r2SCAN-L predicts that a neutral vacant titanium site (site 3 of 3) in tetragonal NbRu₆Ta₂Ti₃ in #107 (24-atom simulation cell) has a density of states within about 0.4 eV of the Fermi level of 0.621 states/eV per atom.